Computed values

Q: What does r2SCAN give for Sn4IrMg (space group No. 125)?
A: The E_form is -0.1 eV atom⁻¹.

Task: estimate the r2SCAN result for AlLuTeO6 (space group No. 149) (temperature: 300).
Answer: κL along the highest-κ direction at room temperature (r2SCAN, BTE) 14.10 W/m-K, Tr(κL)/3 of the isotopically pure material at room temperature (BTE, r2SCAN functional) 13.36 W/m-K, τ_4ph⁻¹/τ_tot⁻¹ for heat-carrying modes (r2SCAN-BTE, T = 300 K) 3 % and mean free path above which phonons carry half of the heat at room temperature (Boltzmann transport, r²SCAN) 64.0 nm